- ZrSnSi2SO7 in #8: r²SCAN average distance between Sn and its 7 nearest neighbours 2.255 Å